Calculated properties

trihafnium tetranitride (I-43d, No. 220) by PBE → cell volume per atom 15.8 Å3/atom
TiSiC2 (P-6m2, No. 187) by rev-vdW-DF2 → bulk modulus K 163 GPa